| crystal | space group | functional | remark | result |
|---|---|---|---|---|
| BaSrTiSnO6 | No. 47 | MACE-MPA-0 (machine-learned potential) | - | Voigt–Reuss–Hill shear modulus 88.22 GPa; polycrystalline Young's modulus (Hill) 220.9 GPa; largest normal-mode wavenumber at the simulation cell's Brillouin-zone center 705.5 cm⁻¹; Poisson's ratio νH in the Hill approximation 0.252; longitudinal sound velocity vl (polycrystalline) 6.642 km/s; transverse acoustic velocity vT in polycrystalline form 3.824 km/s |
| ordered Sb2S1.5Te1.5 | No. 12 | PET-OMat-S (machine-learned potential) | doubtful: it relaxed to a cell whose proportions differ from the given one's by over 8% | Voigt–Reuss–Hill shear modulus 5.82 GPa; polycrystalline Young's modulus (Hill) 14.40 GPa; Poisson's ratio νH in the Hill approximation 0.237; longitudinal sound velocity vl (polycrystalline) 1.829 km/s; transverse acoustic velocity vT in polycrystalline form 1.073 km/s; θD from elastic constants 111.9 K |
| Ag6SbAsO8 | No. 195 | SevenNet-0 (machine-learned potential) | - | Voigt–Reuss–Hill shear modulus 10.20 GPa; polycrystalline Young's modulus (Hill) 29.20 GPa; largest normal-mode wavenumber at the simulation cell's Brillouin-zone center 683.6 cm⁻¹; ΔE_mix vs. P-43n Ag3AsO4 and P-43n Ag3SbO4 1.181 meV/atom; Poisson's ratio νH in the Hill approximation 0.431; longitudinal sound velocity vl (polycrystalline) 3.602 km/s |
| ScIn3O6 | Pc | MACE-MPA-0 (machine-learned potential) | - | Voigt–Reuss–Hill shear modulus 69.34 GPa; polycrystalline Young's modulus (Hill) 181.9 GPa; largest normal-mode wavenumber at the simulation cell's Brillouin-zone center 581.0 cm⁻¹; ΔE_mix vs. Pbcn In2O3 and Pbcn Sc2O3 14.52 meV/atom; Poisson's ratio νH in the Hill approximation 0.312; longitudinal sound velocity vl (polycrystalline) 6.270 km/s |